Calculated properties

Q: What does LAK give for LuZnSn2 (space group P4/nmm) (r2SCAN structure)?
A: The Fermi velocity averaged over the Fermi surface is 8.99 ×10⁵ m/s.

Task: estimate the HSE06 result for Rh2SrP2 (space group I4/mmm, no. 139) (r2SCAN structure).
Answer: Fermi velocity averaged over the Fermi surface 6.76 ×10⁵ m/s

Q: What does HSE06 give for PdHfSi (space group Pnma, no. 62) (r2SCAN structure, axes b < a < c) (remark: its Fermi surface is small, so slight doping could change this greatly)?
A: The Fermi velocity averaged over the Fermi surface is 4.63 ×10⁵ m/s.

Q: What does HSE06 give for NiNbSi (space group Pnma, no. 62) (r2SCAN structure, axes b < a < c)?
A: The Fermi velocity averaged over the Fermi surface is 3.35 ×10⁵ m/s.

Task: estimate the LAK result for SnNi2Hf2 (space group P42/mnm, no. 136) (r2SCAN structure).
Answer: Fermi velocity averaged over the Fermi surface 3.26 ×10⁵ m/s

Task: estimate the r2SCAN + spin-orbit coupling result for NiSbS (space group P213) (r2SCAN structure).
Answer: Fermi velocity averaged over the Fermi surface 3.54 ×10⁵ m/s

Task: estimate the r2SCAN result for Nb3B4 (space group Immm, no. 71) (r2SCAN structure, axes a < b < c).
Answer: Fermi velocity averaged over the Fermi surface 7.28 ×10⁵ m/s

Task: estimate the PBEsol result for GaNiLu (space group Pnma, no. 62) (r2SCAN structure, axes b < a < c).
Answer: Fermi velocity averaged over the Fermi surface 4.13 ×10⁵ m/s